Calculated properties

When the etch step Cl2(g) → Cl (on a further Ge) + Cl (on a further Ge), with the surface's Ge-Ge and Ge-Ge parted, and Ge-F formed (the first reaction of Cl2 near the Ge-Ge back bond of (*Ge)GeF3; once the site has reacted with 2 F2) on Ge(111), with one F on each top Ge atom (1.25 nm² cell) is calculated with transition-state theory on r²SCAN+rVV10 (remark: this method missed its lab check on barriers; an adsorbed atom starts beneath the surface; another bond may react more easily), the base-10 logarithm of the forward rate per unoccupied site in s⁻¹, from the gas at 1 Torr, 25 °C is -8.9, the base-10 logarithm of the forward rate per unoccupied site in s⁻¹, from the gas at 1 Torr, 250 °C is -4.0, the base-10 logarithm of the forward rate per unoccupied site in s⁻¹, from the gas at 1 Torr, 600 °C is -1.3, the log10 of the rate constant (s⁻¹) from the adsorbed state at 25 °C is -2.9, the log10 of the rate constant (s⁻¹) from the adsorbed state at 250 °C is 3.7 and the log10 of the rate constant (s⁻¹) from the adsorbed state at 600 °C is 7.2.
When the reaction O-WF5* + BH3 → O-WHF4* + BH2F (ligand swap with a co-reactant; following O-H* + WF6 → O-WF5* + HF; the grafted W is bonded to one O of the surface) on silanol-terminated SiO2(101) in the α-cristobalite structure, α_OH = 4.9 OH/nm² (single silanols only) (periodic surface cell, 1.63 nm²) is calculated with transition-state theory on ωB97M-V//r²SCAN+rVV10 (remark: not checked against measurements; a higher saddle may lie on the way; a lower path may exist; the products lie above the transition state; this method's largest rise lies between other states), the log10 of the rate in s⁻¹ per unoccupied site for gas-phase reactant at 1 Torr crossing the barrier at 100 °C is 1.4, the log10 of the rate in s⁻¹ per unoccupied site for gas-phase reactant at 1 Torr crossing the barrier at 200 °C is 1.3, the log10 of the rate in s⁻¹ per unoccupied site for gas-phase reactant at 1 Torr crossing the barrier at 300 °C is 1.3, the log10 of the rate in s⁻¹ per unoccupied site for gas-phase reactant at 1 Torr crossing the barrier at 400 °C is 1.3, the log10 of the rate constant in s⁻¹ from the adsorbed state at 100 °C is 2.6 and the log10 of the rate constant in s⁻¹ from the adsorbed state at 200 °C is 4.7.
When the reaction O-H* + GaMe3 → O-GaMe2* + CH4 (first ligand exchange) on wurtzite-phase ZnO(10-10) carrying 3.0 terminal OH/nm², 3.0 bridging OH/nm² and 3.0 H2O/nm² (periodic surface cell, 1.34 nm²) is calculated with transition-state theory on rev-vdW-DF2//r²SCAN+rVV10 (remark: r2SCAN+rVV10 missed its lab check on barriers), the log10 of the rate in s⁻¹ per unoccupied site for gas-phase reactant at 1 Torr crossing the barrier at 100 °C is 2.0, the log10 of the rate in s⁻¹ per unoccupied site for gas-phase reactant at 1 Torr crossing the barrier at 200 °C is 1.6, the log10 of the rate in s⁻¹ per unoccupied site for gas-phase reactant at 1 Torr crossing the barrier at 300 °C is 1.4, the log10 of the rate in s⁻¹ per unoccupied site for gas-phase reactant at 1 Torr crossing the barrier at 400 °C is 1.2, the log10 of the rate constant in s⁻¹ from the adsorbed state at 100 °C is 5.8 and the log10 of the rate constant in s⁻¹ from the adsorbed state at 200 °C is 7.3.
We ran transition-state theory on HSE06-D3(BJ)//r²SCAN+rVV10 with a ωB97M-V cluster correction on the etch step F(g) → F (on its neighbour Si), with the surface's C-Si parted (the first reaction of F• near the C-Si back bond of (*Si)3CF) on fully F-passivated 4H-SiC(000-1) surface, with one F bonded to every outermost C atom (0.98 nm^2 surface supercell) (remark: r2SCAN+rVV10 missed its lab check on barriers; another bond may react more easily; on the hexagonally stacked one of this polytype's two terraces; semilocal DFT tends to lower or remove radicals' barriers) and found that its base-10 logarithm of the forward rate per unoccupied site in s⁻¹, from the gas at 1 Torr, 25 °C is 1.0, its base-10 logarithm of the forward rate per unoccupied site in s⁻¹, from the gas at 1 Torr, 250 °C is 2.4 and its base-10 logarithm of the forward rate per unoccupied site in s⁻¹, from the gas at 1 Torr, 600 °C is 3.3.
We ran transition-state theory on HSE06-D3(BJ)//r²SCAN+rVV10 on the etch step SF6(g) → 2 F (each on 1 Ni) + SF4 (on 1 Ni), where the SF4 is held only through its F, with no bond from its S to the surface (SF6 breaking its S-F bond) on bare NiO(100) (1.38 nm² cell) (remark: not checked against measurements; a barrierless path may exist; a spin crossing wasn't calculated; a structure isn't fully relaxed; its electronic state is in doubt; no Hubbard U) and found that its base-10 logarithm of the forward rate per unoccupied site in s⁻¹, from the gas at 1 Torr, 25 °C is -16.9, its base-10 logarithm of the forward rate per unoccupied site in s⁻¹, from the gas at 1 Torr, 250 °C is -7.9, its base-10 logarithm of the forward rate per unoccupied site in s⁻¹, from the gas at 1 Torr, 600 °C is -2.8, its log10 of the rate constant (s⁻¹) from the adsorbed state at 25 °C is -10.6, its log10 of the rate constant (s⁻¹) from the adsorbed state at 250 °C is 0.0 and its log10 of the rate constant (s⁻¹) from the adsorbed state at 600 °C is 5.7.
When the etch step (*C)2(*CF)CF + HF(g) → (*C)2CF2 + *CHF (HF breaking the C-C dimer bond) on diamond(100)-(2×1), with one F on each dimer atom (supercell cross-section 1.01 nm²) is calculated with transition-state theory on HSE06-D3(BJ)//r²SCAN+rVV10 (remark: r2SCAN+rVV10 missed its lab check on barriers), the log10 of the forward rate per vacant site (s⁻¹) from the gas at a reactant partial pressure of 1 Torr and 25 °C is -108.5, the log10 of the forward rate per vacant site (s⁻¹) from the gas at a reactant partial pressure of 1 Torr and 250 °C is -60.9 and the log10 of the forward rate per vacant site (s⁻¹) from the gas at a reactant partial pressure of 1 Torr and 600 °C is -35.5.
We ran transition-state theory on HSE06-D3(BJ)//r²SCAN+rVV10 with a ωB97M-V cluster correction on the etch step (*N)2(*NH)SiF + H2O(g) → (*N)(*NH)SiF(OH) + *NH (H2O breaking the Si-N back bond (to *N)) on β-Si3N4(0001) (F: 6.0 nm⁻², NH: 6.0 nm⁻²) (supercell cross-section 1.50 nm²) (remark: r2SCAN+rVV10 missed its lab check on barriers) and found that its log10 of the forward rate per vacant site (s⁻¹) from the gas at a reactant partial pressure of 1 Torr and 25 °C is -23.4, its log10 of the forward rate per vacant site (s⁻¹) from the gas at a reactant partial pressure of 1 Torr and 250 °C is -12.8, its log10 of the forward rate per vacant site (s⁻¹) from the gas at a reactant partial pressure of 1 Torr and 600 °C is -7.0, its log10 of the rate constant in s⁻¹ for reaction from the adsorbed state at 25 °C is -19.5, its log10 of the rate constant in s⁻¹ for reaction from the adsorbed state at 250 °C is -6.7 and its log10 of the rate constant in s⁻¹ for reaction from the adsorbed state at 600 °C is 0.1.
We ran transition-state theory on RPBE//r²SCAN+rVV10 on the etch step (*Si)3Si(OH) + HCl(g) → (*Si)2SiCl(OH) + *SiH (HCl breaking the Si-Si back bond) on OH-terminated Si(111) (one OH per top-layer Si) (supercell cross-section 1.15 nm²) (remark: r2SCAN+rVV10 missed its lab check on barriers; a higher saddle may lie on the way; a lower path may exist; the saddle covers only a later part of the step) and found that its log10 of the forward rate per vacant site (s⁻¹) from the gas at a reactant partial pressure of 1 Torr and 25 °C is -23.7, its log10 of the forward rate per vacant site (s⁻¹) from the gas at a reactant partial pressure of 1 Torr and 250 °C is -12.5 and its log10 of the forward rate per vacant site (s⁻¹) from the gas at a reactant partial pressure of 1 Torr and 600 °C is -6.4.
When the ligand transfer O* + CF4 → O-CF3* + F*, which hands F to a top Al atom (originally bonded to 3 O) on clean amorphous Al2O3 surface (1.11 nm^2 surface supercell) is calculated with transition-state theory on RPBE//r²SCAN+rVV10 (remark: not checked against measurements; one patch of a glass that a learned potential made), the base-10 logarithm of the forward rate per unoccupied site in s⁻¹, from the gas at 1 Torr, 150 °C is -17.2, the base-10 logarithm of the forward rate per unoccupied site in s⁻¹, from the gas at 1 Torr, 250 °C is -13.5 and the base-10 logarithm of the forward rate per unoccupied site in s⁻¹, from the gas at 1 Torr, 350 °C is -10.9.
We ran transition-state theory on r²SCAN+rVV10 on the ligand transfer F* + SiHCl(CH3)2 → Cl* + SiHF(CH3)2, which hands Cl to a top Cd atom (originally bonded to 7 F) on (111) CdF2 surface (1.50 nm^2 surface supercell) (remark: this method missed its lab check on barriers) and found that its base-10 logarithm of the forward rate per unoccupied site in s⁻¹, from the gas at 1 Torr, 150 °C is 4.1, its base-10 logarithm of the forward rate per unoccupied site in s⁻¹, from the gas at 1 Torr, 250 °C is 3.5, its base-10 logarithm of the forward rate per unoccupied site in s⁻¹, from the gas at 1 Torr, 350 °C is 3.1, its log10 of the rate constant (s⁻¹) from the adsorbed state at 150 °C is 9.4, its log10 of the rate constant (s⁻¹) from the adsorbed state at 250 °C is 9.9 and its log10 of the rate constant (s⁻¹) from the adsorbed state at 350 °C is 10.2.
We ran transition-state theory on rev-vdW-DF2//r²SCAN+rVV10 on the reaction PH3(g) + Cl* → PH2* + HCl(g) (exchange with a surface group; the molecule's H atom bonds to the surface group's Cl atom, and the rest of the molecule stays on the surface) at a surface In atom at the trench's edge on otherwise bare β2(2×4)-reconstructed InAs(001) surface (H adsorbed on a neighbouring As atom, 2.96 nm² slab cell) (remark: not checked against measurements; the products lie above the transition state; the saddle may be that of another motion) and found that its log10 of the rate in s⁻¹ per unoccupied site for gas-phase reactant at 1 Torr crossing the barrier at 400 °C is -1.3, its log10 of the rate in s⁻¹ per unoccupied site for gas-phase reactant at 1 Torr crossing the barrier at 550 °C is -0.5, its log10 of the rate in s⁻¹ per unoccupied site for gas-phase reactant at 1 Torr crossing the barrier at 700 °C is 0.2, its log10 of the rate constant in s⁻¹ from the adsorbed state at 400 °C is 4.6, its log10 of the rate constant in s⁻¹ from the adsorbed state at 550 °C is 6.1 and its log10 of the rate constant in s⁻¹ from the adsorbed state at 700 °C is 7.2.
We ran transition-state theory on r²SCAN+rVV10 on the ligand transfer F* + SOCl2 → Cl* + SOFCl, which hands Cl to a top Al atom (originally bonded to 4 F and 2 O) on non-crystalline AlOF (1.39 nm^2 surface supercell) (remark: this method missed its lab check on barriers; a higher saddle may lie on the way; a lower path may exist; one site of one small amorphous model; the barrier may be largely the molecule's release from another site; the starting site has a lower form) and found that its base-10 logarithm of the forward rate per unoccupied site in s⁻¹, from the gas at 1 Torr, 150 °C is -6.0, its base-10 logarithm of the forward rate per unoccupied site in s⁻¹, from the gas at 1 Torr, 250 °C is -4.9, its base-10 logarithm of the forward rate per unoccupied site in s⁻¹, from the gas at 1 Torr, 350 °C is -4.1, its log10 of the rate constant (s⁻¹) from the adsorbed state at 150 °C is -4.4, its log10 of the rate constant (s⁻¹) from the adsorbed state at 250 °C is -1.2 and its log10 of the rate constant (s⁻¹) from the adsorbed state at 350 °C is 1.0.
We ran transition-state theory on RPBE//r²SCAN+rVV10 on the reaction (O)2Ti(NMe2)2* + H2O → (O)2Ti(NMe2)(OH)* + HNMe2 (co-reactant's ligand exchange; following O-H* + Ti(NMe2)4 → O-Ti(NMe2)3* + HNMe2 and then O-H* + O-Ti(NMe2)3* → (O)2Ti(NMe2)2* + HNMe2; the grafted Ti is bonded to two O of the surface) on hydroxylated anatase TiO2(001), OH_t density = 4.7 nm⁻² (t = terminal) (periodic surface cell, 1.28 nm²) (remark: r2SCAN+rVV10 missed its lab check on barriers; the starting fragment isn't quite the equation's) and found that its log10 of the rate in s⁻¹ per unoccupied site for gas-phase reactant at 1 Torr crossing the barrier at 100 °C is -7.0, its log10 of the rate in s⁻¹ per unoccupied site for gas-phase reactant at 1 Torr crossing the barrier at 200 °C is -5.4, its log10 of the rate in s⁻¹ per unoccupied site for gas-phase reactant at 1 Torr crossing the barrier at 300 °C is -4.4 and its log10 of the rate in s⁻¹ per unoccupied site for gas-phase reactant at 1 Torr crossing the barrier at 400 °C is -3.6.
When the ligand transfer F* + SiHCl(CH3)2 → Cl* + SiHF(CH3)2, which hands Cl to a top Zr atom (originally bonded to 6 F) on non-crystalline ZrF4 (1.39 nm^2 surface supercell) is calculated with transition-state theory on r²SCAN+rVV10 (remark: this method missed its lab check on barriers; one site of one small amorphous model), the base-10 logarithm of the forward rate per unoccupied site in s⁻¹, from the gas at 1 Torr, 150 °C is -0.9, the base-10 logarithm of the forward rate per unoccupied site in s⁻¹, from the gas at 1 Torr, 250 °C is -0.7, the base-10 logarithm of the forward rate per unoccupied site in s⁻¹, from the gas at 1 Torr, 350 °C is -0.5, the log10 of the rate constant (s⁻¹) from the adsorbed state at 150 °C is 3.3, the log10 of the rate constant (s⁻¹) from the adsorbed state at 250 °C is 5.0 and the log10 of the rate constant (s⁻¹) from the adsorbed state at 350 °C is 6.2.
When the etch step F2(g) → F (on a further Ge and a further Si) + F (on the site's own Si), with the surface's Ge-Si parted (the first reaction of F2 near the Si-Ge dimer bond of (*Ge)2(*GeF)SiF) on Si0.5Ge0.5(100)-(2×1) with its dimer atoms each bearing one F (near the site: one Ge atom starts bonded to F at 1.74, Si at 2.40, Si at 2.41, Si at 2.46 Å, 1.22 nm² cell) is calculated with transition-state theory on r²SCAN+rVV10 (remark: this method missed its lab check on barriers; another bond may react more easily; one random arrangement of the alloy; the saddle may be that of another motion), the base-10 logarithm of the forward rate per unoccupied site in s⁻¹, from the gas at 1 Torr, 250 °C is 4.7 and the base-10 logarithm of the forward rate per unoccupied site in s⁻¹, from the gas at 1 Torr, 600 °C is 4.5.
When the reaction SiH2(g) + H* → SiH3* (insertion in a surface bond) at a surface N atom on H-terminated GaN(000-1) (three out of four top-layer atoms carry H, 1.05 nm² simulation cell) is calculated with transition-state theory on RPBE//r²SCAN+rVV10 (remark: not checked against measurements; a structure isn't fully relaxed), the log10 of the rate in s⁻¹ per unoccupied site for gas-phase reactant at 1 Torr crossing the barrier at 900 °C is -0.1 and the log10 of the rate in s⁻¹ per unoccupied site for gas-phase reactant at 1 Torr crossing the barrier at 1100 °C is 0.4.
We ran transition-state theory on rev-vdW-DF2//r²SCAN+rVV10 on the etch step NF3(g) → F (on 1 Ga) + NF2 (on 1 As) (NF3 breaking its N-F bond) on bare GaAs(110) (1.35 nm² cell) (remark: not checked against measurements) and found that its log10 of the forward rate per vacant site (s⁻¹) from the gas at a reactant partial pressure of 1 Torr and 25 °C is 2.8, its log10 of the forward rate per vacant site (s⁻¹) from the gas at a reactant partial pressure of 1 Torr and 250 °C is 2.6, its log10 of the forward rate per vacant site (s⁻¹) from the gas at a reactant partial pressure of 1 Torr and 600 °C is 2.7 and its log10 of the rate constant in s⁻¹ for reaction from the adsorbed state at 25 °C is 11.6.
When the ligand transfer F* + Al(CH3)3 → CH3* + AlF(CH3)2, which hands CH3 to a top La atom (originally bonded to 9 F; already with 1 CH3 in place of as many F) on (0001) LaF3 surface (1.33 nm^2 surface supercell) is calculated with transition-state theory on rev-vdW-DF2//r²SCAN+rVV10 (remark: r2SCAN+rVV10 missed its lab check on barriers; a higher saddle may lie on the way; a lower path may exist; the products lie above the transition state), the base-10 logarithm of the forward rate per unoccupied site in s⁻¹, from the gas at 1 Torr, 150 °C is -6.6, the base-10 logarithm of the forward rate per unoccupied site in s⁻¹, from the gas at 1 Torr, 250 °C is -5.5, the base-10 logarithm of the forward rate per unoccupied site in s⁻¹, from the gas at 1 Torr, 350 °C is -4.8, the log10 of the rate constant (s⁻¹) from the adsorbed state at 150 °C is -5.9, the log10 of the rate constant (s⁻¹) from the adsorbed state at 250 °C is -2.3 and the log10 of the rate constant (s⁻¹) from the adsorbed state at 350 °C is 0.2.
We ran transition-state theory on rev-vdW-DF2//r²SCAN+rVV10 on the reaction AsH3(g) → AsH2* + H* (dissociative adsorption; AsH2 goes to the Al atom and H to the Sb atom) at two bonded surface atoms (bare Al and bare Sb) on clean AlSb(110) surface (periodic surface cell, 1.61 nm²) (remark: r2SCAN+rVV10 missed its lab check on barriers; a higher saddle may lie on the way) and found that its log10 of the rate in s⁻¹ per unoccupied site for gas-phase reactant at 1 Torr crossing the barrier at 400 °C is 0.9, its log10 of the rate in s⁻¹ per unoccupied site for gas-phase reactant at 1 Torr crossing the barrier at 550 °C is 1.3, its log10 of the rate in s⁻¹ per unoccupied site for gas-phase reactant at 1 Torr crossing the barrier at 700 °C is 1.6, its log10 of the rate constant in s⁻¹ from the adsorbed state at 400 °C is 6.7, its log10 of the rate constant in s⁻¹ from the adsorbed state at 550 °C is 7.8 and its log10 of the rate constant in s⁻¹ from the adsorbed state at 700 °C is 8.5.
We ran transition-state theory on rev-vdW-DF2//r²SCAN+rVV10 on the reaction O-AlMe(OiPr)* + H2O → O-Al(OH)(OiPr)* + CH4 (co-reactant's ligand exchange; following O-H* + AlMe2(OiPr) → O-AlMe(OiPr)* + CH4; the grafted Al is bonded to two O and one OH of the surface) on hydroxylated monoclinic HfO2(001), with 7.6 bridging OH per nm² (1.06 nm² cell) (remark: r2SCAN+rVV10 missed its lab check on barriers; the barrier may be largely the molecule's release from another site) and found that its log10 of the gas-surface reaction rate per available site (s⁻¹) at a reactant partial pressure of 1 Torr and 200 °C is 1.3, its log10 of the gas-surface reaction rate per available site (s⁻¹) at a reactant partial pressure of 1 Torr and 300 °C is 1.5, its log10 of the gas-surface reaction rate per available site (s⁻¹) at a reactant partial pressure of 1 Torr and 400 °C is 1.7, its log10 of the rate constant (s⁻¹) for reaction from the adsorbed state at 100 °C is -0.1, its log10 of the rate constant (s⁻¹) for reaction from the adsorbed state at 200 °C is 2.8 and its log10 of the rate constant (s⁻¹) for reaction from the adsorbed state at 300 °C is 4.6.
We ran transition-state theory on r²SCAN+rVV10 on the reaction W(CO)6 → W(CO)5* + CO* (dissociative adsorption) on bare Al(111) surface (periodic surface cell, 1.10 nm²) (remark: this method missed its lab check on barriers) and found that its log10 of the rate in s⁻¹ per unoccupied site for gas-phase reactant at 1 Torr crossing the barrier at 100 °C is 0.8, its log10 of the rate in s⁻¹ per unoccupied site for gas-phase reactant at 1 Torr crossing the barrier at 200 °C is 0.4, its log10 of the rate in s⁻¹ per unoccupied site for gas-phase reactant at 1 Torr crossing the barrier at 300 °C is 0.2, its log10 of the rate in s⁻¹ per unoccupied site for gas-phase reactant at 1 Torr crossing the barrier at 400 °C is 0.0, its log10 of the rate constant in s⁻¹ from the adsorbed state at 100 °C is 8.4 and its log10 of the rate constant in s⁻¹ from the adsorbed state at 200 °C is 8.8.
When the ligand transfer F* + TiCl4 → Cl* + TiFCl3, which hands Cl to a top Ca atom (originally bonded to 7 F) on (111) CaF2 surface (1.52 nm^2 surface supercell) is calculated with transition-state theory on ωB97M-V//r²SCAN+rVV10 (remark: r2SCAN+rVV10 missed its lab check on barriers; a higher saddle may lie on the way; the products lie above the transition state), the base-10 logarithm of the forward rate per unoccupied site in s⁻¹, from the gas at 1 Torr, 250 °C is 3.3, the base-10 logarithm of the forward rate per unoccupied site in s⁻¹, from the gas at 1 Torr, 350 °C is 2.7, the log10 of the rate constant (s⁻¹) from the adsorbed state at 150 °C is 4.1, the log10 of the rate constant (s⁻¹) from the adsorbed state at 250 °C is 5.5 and the log10 of the rate constant (s⁻¹) from the adsorbed state at 350 °C is 6.5.